formula  system  functional  remark  shortest bond length Si-Ni [Å]  longest bond length Si-Ni [Å]  bond length Si-Si [Å]  bond length Si-O (to the adsorbate) [Å]
bare Pnma-NiSi(010) (shortest cell edge along b)  surface Si atom (bonded to 4 Ni and Si, and to O of the adsorbate; 0.1 Å above the adsorbate-free surface's top heavy atom) beside adsorbed atomic O, adsorbed at a surface density of 0.89 × 10¹⁴ per cm²  r2SCAN+rVV10  the thin slab distorts; the surface is metastable, as it has a lower form; a bond of the surface opens  2.30  2.43  2.50  1.70